With DFT (r2SCAN), we obtain for the (111) surface of MgAuGa in P4/nmm a surface energy of 0.59 J/m^2.